Computed values

transition-state theory on RPBE//r²SCAN+rVV10 run on Re(0001) with a terrace F density of 8.6 per nm², etch step *ReF4 + *F → ReF5(g) (the Re is an adatom, and takes F from the terrace), 1.05 nm² cell (remark: not checked against measurements; the products lie above the transition state; the reference surface relaxed to a lower form; the surface rearranged as it relaxed) finished: log10 of the first-order rate constant k (s⁻¹) for crossing the barrier at 25 °C = 2.7, log10 of the first-order rate constant k (s⁻¹) for crossing the barrier at 250 °C = 6.8, log10 of the first-order rate constant k (s⁻¹) for crossing the barrier at 600 °C = 8.9
r²SCAN on r²SCAN+rVV10 geometries run on uncovered (110) face of tantalum, Cl atom (in Cl4W; bonded to W, and to 3 Ta of the surface; one of 4 alike) of the adsorbed product of the step WCl5 → WCl4* + Cl*, coverage 0.81 per nm² (remark: the product may have lower forms) finished: Bader atomic charge q(Cl) in the electronic ground state = -0.71 e, Bader charge on Cl in the core-hole state, including the charge of the hole = -0.19 e, screening electrons gained by the adsorbate with the core hole (Bader count, which overstates charge transfer) = 0.64
RPBE on rescaled r²SCAN geometries run on additional Br atom in a-WN, mean over cells, most stable site half filled in equilibrium with ideal Br2 gas (remark: not checked against measurements; a site's energy may be too low, if the glass itself settled; a most stable site has a host atom moved to another place, and a lower one may have been missed; the glass itself settled at a site, which makes this unsure; a learned potential made the glass) finished: log₁₀(P_gas/1 bar) at T = 25 °C = 40.5, log₁₀(P_gas/1 bar) at T = 100 °C = 34.3, log₁₀(P_gas/1 bar) at T = 400 °C = 23.1
HSE06 run on hafnon (HfO₄Si), lanthanum incorporated on the hafnium sublattice, charge 0, spin 1/2, about C1 symmetry, nucleus: O with 1 Si at 1.59 Å, 1 Hf at 2.11 Å and 1 La at 2.45 Å, 2.41 Å from the atom with the most spin (remark: the defect's images may have set the spin's place) finished: ¹⁷O Fermi contact term = -5.24 MHz, axial component of the ¹⁷O hyperfine tensor, (A∥ − A_iso)/2 = -15.9 MHz, ¹⁷O CQ = 3.59 MHz, asymmetry of the EFG tensor = 0.56, site spin magnetisation (Voronoi-cell integration) = 0.087 electrons, local s-channel spin population (PAW-sphere projection) = 0.001 electrons
r²SCAN run on zinc-blende InP in F4̄3m, carbon incorporated on the phosphorus sublattice paired with antisite phosphorus on the indium sublattice, charge -1, C3v symmetry, atom: the defect's C, with 1 P and 3 In as neighbours finished: on-site force constant along the stiffest axis (all other atoms fixed) = 20.6 eV/Å², intermediate principal value of the onsite force-constant tensor Φii (all other atoms clamped) = 6.79 eV/Å², minimum principal value of the onsite force-constant tensor Φii (all other atoms clamped) = 6.77 eV/Å²
r²SCAN+rVV10 on r²SCAN geometries run on (2×1)-O phase on Mo(110), with half a monolayer of O in threefold hollow sites, one impact of a neutral 50 eV Ar atom, incident along the normal, aimed at a point 0.1 Å from the middle of the widest gap between the top atoms, on a line that passes 1.57 Å from Mo 0.1 Å below the top and 1.60 Å from Mo 0.1 Å below the top, slab at 0 K, at the moment of the greatest force on the projectile (remark: not checked against measurements; one trajectory, not a mean) finished: P.E. w.r.t. the resting slab and a non-interacting projectile = 29.42 eV
PBEsol run on hydroxylated α-Al2O3(0001), with 15.3 bridging OH per nm², band of the O-H stretch of hydrogen-bonded OH bonded to two Al (the higher in wavenumber of 2 such; one mode per cell) at the reacting site after the step O-H* + SiPh(OMe)3 → O-SiPh(OMe)2* + MeOH, 1.4 nm² cell (remark: not checked against measurements; the product may have lower forms) finished: IR intensity per cell from the dynamic dipole normal to the surface = 120 km/mol
rev-vdW-DF2//r²SCAN+rVV10 run on HCl-adsorbed rutile GeO₂(110) (surface density 1.9 HCl nm⁻², no preadsorbed species), 1.07 nm² cell (remark: sensitive to the slab's thickness) finished: surface-modification-induced change in vacuum level relative to the electrostatic potential at the slab center = -0.20 eV
r²SCAN+rVV10 run on ferroelectric t-PbTiO₃(001) (P4mm) between (001)-oriented aluminum plates with no voltage across them, 16 cation planes thick, ending in TiO2 below and PbO above, fcc Al strained to fit the film, abrupt single-domain model, polarized toward the top interface, planes counted from the interface that the polarization points away from (remark: not checked against measurements) finished: cation–anion polar displacement along the film normal in cation plane 1 = 0.46 angstrom, cation–anion polar displacement along the film normal in cation plane 2 = 0.56 angstrom, cation–anion polar displacement along the film normal in cation plane 3 = 0.39 angstrom, cation–anion polar displacement along the film normal in cation plane 4 = 0.54 angstrom, cation–anion polar displacement along the film normal in cation plane 5 = 0.37 angstrom, cation–anion polar displacement along the film normal in cation plane 6 = 0.53 angstrom
PBEsol run on CSi in F4̄3m, under a constant hydrostatic pressure of 8 GPa, in tension along [100], other stresses relaxed, stress and strain counted from the hydrostatic state finished: true stress at 15% tensile strain = 56.8 GPa, true stress at 17.5% tensile strain = 66.1 GPa, true stress at 20% tensile strain = 74.8 GPa, true stress at 22.5% tensile strain = 82.9 GPa, true stress at 25% tensile strain = 90.2 GPa, true stress at 27.5% tensile strain = 96.6 GPa
HSE06 on r²SCAN geometries run on indium gallium oxide (amorphous, 2 In per 1 Ga), O atom (bonded to 2 In and 2 Ga; to 1 In and 2 Ga without the defect; 2.98 Å from the defect) at an O vacancy (charge 0; the missing O was bonded to 3 In; nearest metals In at 1.7 Å, In at 2.0 Å, In at 2.2 Å, In at 3.2 Å and In at 3.3 Å) (remark: such values missed their lab check; a learned potential made the glass) finished: nuclear quadrupole coupling constant C_Q of ¹⁷O = 4.86 MHz
RPBE run on GB diffusion of S in the Σ5 (210)[001] symmetric tilt GB of fcc Rh (remark: the same calculation in r2SCAN missed its lab check) finished: segregation energy, E_seg, with respect to the most stable bulk site in Rh (negative for attraction) = -1.65 eV